Within derived from r²SCAN and from the RPA on the volume (on PBEsol's orbitals), NaCl-type rubidium iodide is found to have a shrinkage by the RPA of 3.1 %.